{"compound": "amorphous oxide of In and Ga in the atomic ratio 1:5", "system": "In atom (neighbours O at 2.01, 2.13, 2.14, 2.16 and 2.23 Å; nearest metal In at 3.15 Å), quenched, defect-free, sample ID 5", "method": "r²SCAN", "remark": "not checked against measurements; a learned potential made the glass", "initial-state In 1s core-level shift (CLS) from the mean In binding energy in the defect-free film [eV]": 0.09}
{"compound": "bare diamond(100) with an (2×1) reconstruction of symmetric dimers", "system": "surface C atom (bonded to 3 C, and to Cl of the adsorbate; 0.1 Å above the adsorbate-free surface's top heavy atom) beside reacted BCl3 (split into BCl2 (on C) and Cl (on C)), at a coverage of 0.99/nm²", "method": "r2SCAN+rVV10", "remark": "other products may be lower", "min. C-C bond distance [Å]": 1.53, "d_max(C–C) [Å]": 1.65, "distance from surface C to the bonded Cl atom of the adsorbate [Å]": 1.79}
{"compound": "an intermediate of the gas-phase ligand exchange Mo(CH2CHCH2)Cp(CO)2 + Al(CH3)3 → Mo(CH3)Cp(CO)2 + Al(CH2CHCH2)(CH3)2", "system": "singlet, with both the old and the new bonds", "method": "ωB97X-D3(BJ)", "aluminum–carbon distance for the bond that the reaction forms [Å]": 2.19, "Mayer bond order (MBO) of the Al–C bond created during the reaction": 0.67}
{"compound": "In-Ga-Zn oxide (amorphous, 1:1:4 metal atomic ratio)", "system": "O atom (bonded to 2 In and 1 Zn; to 2 In and 2 Zn without the defect; 3.18 Å from the defect) at an O vacancy (charge +2; the missing O was bonded to 1 In, 1 Ga and 2 Zn; nearest metals Zn at 2.6 Å, In at 2.6 Å, Ga at 2.7 Å, Zn at 2.8 Å and Ga at 3.2 Å)", "method": "LAK on r2SCAN geometries", "remark": "such values missed their lab check; a learned potential made the glass; the sign means little, as η is near 1", "¹⁷O C_Q [MHz]": 3.76}